When BaSr2(PO4)2 (space group R-3m) is calculated with AFQMC on cohesion (against r2SCAN), the change in cohesive energy on going from DFT to auxiliary-field QMC is -0.05 eV/atom.